Calculated properties

gas-phase reaction Pb(NMe2)3 → Pb(NMe2)2 + NMe2 by CCSD(T)//PBE0-D3(BJ) (remark: not checked against measurements; the program warned about an electronic state) → bond dissociation enthalpy (BDE) at 298 K 61.8 kJ mol⁻¹
gas-phase reaction Co(CO)3(NO) → Co(CO)3 + NO by CCSD(T)//PBE0-D3(BJ) (remark: not checked against measurements; a large T1 diagnostic; the program warned about an electronic state) → bond dissociation enthalpy (BDE) at 298 K 246.4 kJ mol⁻¹
gas-phase reaction Ag(guan) → Ag + guan, guan: N,N'-diisopropyl-2-dimethylamidoguanidinato by CCSD(T)//PBE0-D3(BJ) (remark: not checked against measurements; the program warned about an electronic state) → bond dissociation enthalpy (BDE) at 298 K 199.0 kJ mol⁻¹
gas-phase reaction PtF4 → PtF3 + F by CCSD(T)//PBE0-D3(BJ) (remark: not checked against measurements; spin-orbit coupling is treated only roughly; the program warned about an electronic state) → bond dissociation enthalpy (BDE) at 298 K 269.8 kJ mol⁻¹